First-principles data

formula  symmetry  system  functional  remark  result
alpha-Al2O3  R-3c  F_O–Y_Al complex, charge -1, atom: Y with 6 O at 2.11 to 3.01 Å and 1 F at 2.14 Å, part of the defect  HSE06 ΔSCF on r²SCAN geometries  such values missed their lab check, which had only other elements  ΔEB(Y 3d) relative to Y_Al (q = 0) -1.26 eV
zircon-type HfO4Si  -  Ti_Hf–Y_Hf complex, charge -1, atom: Y with 8 O at 2.22 to 2.41 Å, part of the defect  r²SCAN ΔSCF  such values missed their lab check, which had only other elements  ΔEB(Y 3d) relative to Y_Hf (q = -1) 0.04 eV; initial-state Y 3d binding-energy shift with respect to the Y_Hf defect with charge -1 0.07 eV; final-state contribution to the Y 3d core-level shift relative to Y on the Hf site in charge state -1 -0.03 eV
alpha-OSn  P4/nmm  In_Sn–Y_Sn complex, charge 0, atom: Y with 4 O at 2.21 to 2.22 Å, part of the defect  HSE06 ΔSCF on r²SCAN geometries  such values missed their lab check, which had only other elements  ΔEB(Y 3d) relative to Y_Sn (q = +1) -0.32 eV